Computed values

When Ti2Pd on AlN(0001) is calculated with r2SCAN with HSE06 band edges (remark: this method failed its lab check), the electron barrier is 2.75 eV and the hole barrier is 2.86 eV.
We ran HSE on W dopant on the interfacial Ni site of the NiGe(101)/Ge(111) contact (incorporated dose: 1.79x10^14 at/cm2) (remark: an idealized interface; the same calculation in r2SCAN failed its lab check) and found that its electron barrier is 0.59 eV and its hole barrier is 0.16 eV.
When Nb(110) in contact with ThO2(111) (fluorite type) is calculated with r2SCAN+rVV10 with HSE06 band edges, the electron barrier is 1.64 eV.
We ran r2SCAN+rVV10 with HSE06 band edges on the cubic FeCo(110)/hexagonal CdS(10-10) contact (remark: this method failed a lab check: a barrier's change between two metals on one substrate) and found that its electron barrier is 0.12 eV and its hole barrier is 2.08 eV.
When ScIn3 on AlGaAs2(110) is calculated with r2SCAN with HSE06 band edges (remark: this method failed its lab check), the electron barrier is 0.80 eV and the hole barrier is 0.94 eV.
When Ge(110) contacted by ZrSi2 is calculated with r2SCAN with HSE06 band edges, the electron barrier is 0.54 eV and the hole barrier is 0.12 eV.
When Pm-3m YAg(110) on Ia-3 Gd2O3(110) is calculated with r2SCAN+rVV10 with HSE06 band edges (remark: this method failed a lab check: a barrier's change between two metals on one substrate; 4f levels left out), the electron barrier is 0.84 eV and the hole barrier is 4.55 eV.
We ran r2SCAN with HSE06 band edges on Si(110) contacted by RhTe2 (remark: this method failed its lab check) and found that its electron barrier is 0.57 eV and its hole barrier is 0.55 eV.
We ran r2SCAN with HSE06 band edges on TaNi2Ga on c-BN(001) (remark: this method failed its lab check) and found that its electron barrier is 2.80 eV and its hole barrier is 2.99 eV.
When the 1T-PdTe2(0001)/orthorhombic PbO(100) contact is calculated with r2SCAN+rVV10 with HSE06 band edges (remark: this method failed a lab check: a barrier's change between two metals on one substrate), the electron barrier is 1.73 eV and the hole barrier is 1.17 eV.
We ran r2SCAN with HSE06 band edges on CdSe(10-10) contacted by PdSi (remark: this method failed a lab check: a barrier's change between two contacts on one III–V crystal; this method failed a lab check: a barrier's change between two nitrides or other such compounds on Si or Ge) and found that its electron barrier is 0.07 eV and its hole barrier is 1.35 eV.
When Si(100) contacted by Zr5Si3, with As segregation is calculated with r2SCAN with HSE06 band edges (remark: this method failed its lab check), the electron barrier is 0.28 eV and the hole barrier is 0.84 eV.
When GaN(000-1) contacted by CoGa is calculated with r2SCAN with HSE06 band edges (remark: this method failed its lab check), the electron barrier is 0.86 eV and the hole barrier is 2.29 eV.
We ran r2SCAN with HSE06 band edges on ZnSe(001) contacted by PdSn3 (remark: this method failed its lab check) and found that its electron barrier is 1.16 eV and its hole barrier is 1.13 eV.
We ran r2SCAN+rVV10 with HSE06 band edges on the γ′-Cu3Al(001)/rhombohedral B(10-11) contact (remark: this method failed a lab check: a barrier's change between two metals on one substrate) and found that its electron barrier is 1.39 eV and its hole barrier is 0.67 eV.
We ran r2SCAN with HSE06 band edges on YRh2 on H-terminated diamond(001) (remark: this method failed its lab check) and found that its electron barrier is 3.39 eV and its hole barrier is 1.91 eV.
When the fcc Pt(111)/α-SeO2(100) contact is calculated with r2SCAN+rVV10 with HSE06 band edges (remark: this method failed a lab check: a barrier's change between two metals on one substrate), the electron barrier is 1.08 eV and the hole barrier is 3.94 eV.
We ran r2SCAN+rVV10 with HSE06 band edges on Al(111) on BP(110) (zinc blende structure) and found that its electron barrier is 1.27 eV.
When Pt(001) on BaO-ended BaSnO3(001) (cubic perovskite structure) is calculated with r2SCAN+rVV10 with HSE06 band edges, the electron barrier is 0.53 eV.
When the tetragonal YSi2(001)/half-Heusler YPtSb(110) contact is calculated with r2SCAN+rVV10 with HSE06 band edges (remark: this method failed a lab check: a barrier's change between two metals on one substrate), the electron barrier is 0.64 eV and the hole barrier is 0.00 eV.
We ran HSE on interstitial O at the C49-TiSi2(010)/Si(001) interface (incorporated dose: 1.69x10^14 at/cm2) (remark: another sort of site lies lower; an idealized interface; the same calculation in r2SCAN failed its lab check) and found that its electron barrier is 0.78 eV and its hole barrier is 0.37 eV.
When Si(100) contacted by Re2P is calculated with r2SCAN with HSE06 band edges (remark: this method failed its lab check), the electron barrier is 0.54 eV and the hole barrier is 0.58 eV.
When the 1T'-MoTe2(001)/hexagonal InGaO3(10-12) contact is calculated with r2SCAN+rVV10 with HSE06 band edges (remark: this method failed a lab check: a barrier's change between two metals on one substrate), the electron barrier is -0.12 eV and the hole barrier is 3.41 eV.
When Sr(111) on AlN(10−10) (wurtzite structure) is calculated with r2SCAN+rVV10 with HSE06 band edges, the electron barrier is 2.23 eV.